At the r²SCAN+D3(BJ) level, C3H5NSe2 (P-1) (on the lattice of C3H5NS2) (remark: doubtful) shows a CBM effective mass of 3.09 mₑ.